DFT results

otherwise uncovered germanium (001) surface with 2×1 periodicity, reaction SiCl2* → SiCl* + Cl* (decomposition of an adsorbed fragment; the group's Cl moves to a surface Ge atom that is two bonds from its site) bridging the two atoms of one dimer (Ge and Ge), 2.56 nm² surface cell; r2SCAN+rVV10; R(Cl-Ge) in the transition-state geometry, new bond: 2.35 angstrom; TS bond length of the Si–Cl bond that is cleaved: 2.79 angstrom; lower bound on the magnitude of the imaginary frequency at the transition state: 104 cm⁻¹